First-principles data

Formula  Space group  Case  Functional  Remark  Result
adsorbate-free monoclinic HfO2(-111) surface  -  ordered monolayer of the carboxylic acid C13H10O2 (R-COOH → RCOO* + H*, R = biphenyl-4-yl, H* on a surface anion), coverage 2.29 molecules nm⁻², 1 per surface cell  optB88-vdW on rev-vdW-DF2 geometries  not checked against measurements  energy of reaction per attached molecule starting from the unfunctionalised substrate and the gas (negative if downhill) -3.41 eV
Ni3Al  Pm-3m  interstitial H, under 1 bar of H2, if no compound forms  PBEsol on rescaled r²SCAN geometries  not checked against measurements; run without spin, though r2SCAN would give the crystal moments; beyond the dilute limit, so only a formal value  common logarithm of the equilibrium H-to-host atom ratio in solid solution at 100 °C 5.5; common logarithm of the equilibrium H-to-host atom ratio in solid solution at 400 °C 1.3; common logarithm of the equilibrium H-to-host atom ratio in solid solution at 800 °C -0.7